Within PBEsol, the point defect N_O (3-fold site) in monoclinic SnCoNa2O4 (P2/m, no. 10) (sublattice concentration 1/16) is found to have a net spin moment of the cell of 9 μB and a largest spin moment on one atom of 2.507 μB.
A neutral F vacancy (6-fold site) in Rb4TlF5 (I4) (40-atom cell) was studied in r2SCAN, where its net spin moment of the cell equals 1 μB and its largest spin moment on one atom equals 0.089 μB.
Within TASK, the point defect Fe_Ga (site 3 of 8) in monoclinic ordered GaAs0.875Sb0.125 (Pm, no. 6) (sublattice concentration 1/16) is found to have a net spin moment of the cell of 5 μB and a largest spin moment on one atom of 3.687 μB.
Within r2SCAN, the point defect Cr_Zn (site 1 of 2) in 4H-zinc sulfide (sublattice concentration 1/16) is found to have a net spin moment of the cell of 4 μB and a largest spin moment on one atom of 3.476 μB.
The point defect Hf_Zr in tetragonal MoZrO4 (I4_1/amd, no. 141) (sublattice concentration 1/4) was studied in PBEsol, where its net spin moment of the cell equals 8 μB and its largest spin moment on one atom equals 1.377 μB.
Within SCAN+rVV10, the point defect Mn_W in ReO3-type tungsten trioxide (sublattice concentration 1/8) (remark: doubtful: the cell isn't fully relaxed) is found to have a net spin moment of the cell of 5 μB and a largest spin moment on one atom of 2.493 μB.
Within r2SCAN, the point defect Se_I in monoclinic H6AlO4I (C2/c, no. 15) (sublattice concentration 1/4) is found to have a net spin moment of the cell of 1 μB and a largest spin moment on one atom of 0.540 μB.
Within r2SCAN, the point defect Au_Mg in post-perovskite magnesium metagermanate (Cmcm, no. 63) (sublattice concentration 1/6) is found to have a net spin moment of the cell of 1 μB and a largest spin moment on one atom of 0.526 μB.
Within r2SCAN+D4, the point defect P_Te (site 1 of 2) in monoclinic ordered CdSe0.6Te0.4 (Cm, no. 8) (sublattice concentration 1/6) (remark: doubtful) is found to have a net spin moment of the cell of 0.402 μB and a largest spin moment on one atom of 0.065 μB.
Within r2SCAN+D3(BJ), the point defect V_Al[0] (site 2 of 2) in monoclinic Al2Ga6NP7 (Cm, no. 8) (simulation box of 48 atoms) (remark: doubtful) is found to have a net spin moment of the cell of 1 μB.
The point defect Cr_Sn in stannite copper cadmium tin selenide (sublattice concentration 1/4) was studied in PBEsol, where its net spin moment of the cell equals 1.929 μB and its largest spin moment on one atom equals 2.304 μB.
Within TASK, the point defect V_In[0] in cubic InLiRb2F6 (Fm-3m, no. 225) (simulation box of 40 atoms) is found to have a net spin moment of the cell of 3 μB and a largest spin moment on one atom of 0.355 μB.
Within r2SCAN, the point defect Ti_Sc in orthorhombic ZrCuScSe4 (Imma, no. 74) (sublattice concentration 1/4) (remark: doubtful: the moment doesn't fit the electron count, so bands are partly filled on this k-mesh) is found to have a net spin moment of the cell of 0.889 μB and a largest spin moment on one atom of 0.662 μB.
Within PBE0, the point defect Pb_Ru[0] in trigonal Ru2PbO6 (P-31m, no. 162) (simulation box of 27 atoms) (remark: doubtful: a missing or small moment may come from starting with too little spin, or none) is found to have a net spin moment of the cell of 0.250 μB and a largest spin moment on one atom of 0.495 μB.
Fe substituting for Ga in TlSe-type InGaTe2 (I4/mcm) (1 in 8) was studied in LDA (remark: doubtful: the moment doesn't fit the electron count, so bands are partly filled on this k-mesh), where its net spin moment of the cell equals 4.673 μB and its largest spin moment on one atom equals 3.141 μB.
The point defect Cr_B in wurtzite boron phosphide (sublattice concentration 1/36) was studied in r2SCAN, where its net spin moment of the cell equals 3 μB and its largest spin moment on one atom equals 2.457 μB.
The point defect Rb_Cs in monoclinic NiCs2P2S6 (P2_1/c, no. 14) (sublattice concentration 1/8) was studied in PBEsol, where its net spin moment of the cell equals 8 μB and its largest spin moment on one atom equals 1.231 μB.
Sn substituting for Ga (site 1 of 2) in BaGa2O4 (Cc) (1 in 8) was studied in r2SCAN+rVV10, where its net spin moment of the cell equals 1 μB and its largest spin moment on one atom equals 0.157 μB.
Within PBEsol+D3, the point defect Cl_S (site 7 of 7) in monoclinic Pb5Mg3S7Se (Cm, no. 8) (sublattice concentration 1/21) (remark: doubtful) is found to have a net spin moment of the cell of 0.069 μB and a largest spin moment on one atom of 0.005 μB.
Within HSE06+D3(BJ), the point defect Sr_Bi (site 3 of 3) in tsumoite (bismuth monotelluride) (sublattice concentration 1/18) (remark: doubtful: a missing or small moment may come from starting with too little spin, or none) is found to have a net spin moment of the cell of 0.000 μB and a largest spin moment on one atom of 0.000 μB.
Within r2SCAN, Bi substituting for S (3-fold site) in a sheet of Sc2S3 (1 in 21) is found to have a net spin moment of the cell of 1 μB and a largest spin moment on one atom of 0.364 μB.
Within HSEsol, the point defect V_S[0] in a sheet of Hf3S3Se2Te (simulation box of 36 atoms) (remark: doubtful) is found to have a net spin moment of the cell of 0.000 μB.
The point defect N_O (next to 2 Ta) in tetragonal barium iron tantalate (P4/mmm, no. 123) (sublattice concentration 1/24) was studied in PBEsol (remark: not the ground state; doubtful), where its net spin moment of the cell equals 15.94 μB.
Within PBEsol+SOC, Fe substituting for Si (site 1 of 2) in two-layer pseudowollastonite (CaSiO3) (C2/c) (1 in 6) is found to have a net spin moment of the cell of 3.996 μB, a largest spin moment on one atom of 2.936 μB and a largest orbital moment on one atom, in size of 0.011 μB.
Se substituting for Br in YHBrI (P63mc) (1 in 8) was studied in r2SCAN+D3(BJ) (remark: doubtful: the moment doesn't fit the electron count, so bands are partly filled on this k-mesh), where its net spin moment of the cell equals 0.892 μB and its largest spin moment on one atom equals 0.387 μB.
Within r2SCAN+rVV10, Te substituting for I (site 1 of 2) in CoI3 (C2/m) (1 in 24) is found to have a net spin moment of the cell of 1 μB and a largest spin moment on one atom of 0.345 μB.
Within rMGGAC, the point defect Sb_Si in trigonal magnesium orthosilicate (P-3m1, no. 164) (sublattice concentration 1/6) is found to have a net spin moment of the cell of 1.005 μB and a largest spin moment on one atom of 0.229 μB.
Within MS1, the point defect Mo_Ti in ilmenite nickel titanate (7.14% Mo-doped) (remark: not the ground state; doubtful) is found to have a net spin moment of the cell of 26 μB and a largest spin moment on one atom of 1.670 μB.
The point defect Al_Mn in tetragonal MnSrBaO4 (I4mm, no. 107) (sublattice concentration 1/4) was studied in r2SCAN+rVV10, where its net spin moment of the cell equals 2 μB and its largest spin moment on one atom equals 2.571 μB.
The point defect V_Al[0] (site 2 of 2) in cubic ordered FeGa0.5Al0.5 (Pm-3m, no. 221) (simulation box of 32 atoms) was studied in PBEsol (remark: doubtful), where its net spin moment of the cell equals 12.04 μB.
Within r2SCAN, the point defect V_Ni[0] (site 1 of 4) in tetragonal Ni9MgGe2 (P4/mmm, no. 123) (simulation box of 48 atoms) (remark: doubtful: two programs disagree under PBEsol) is found to have a net spin moment of the cell of 8.505 μB.
Within SCAN+rVV10, the point defect Mn_Cu (site 1 of 2) in kesterite copper zinc germanium sulfide (I-4, no. 82) (sublattice concentration 1/8) (remark: doubtful: the moment doesn't fit the electron count, so bands are partly filled on this k-mesh) is found to have a net spin moment of the cell of 4.371 μB and a largest spin moment on one atom of 4.194 μB.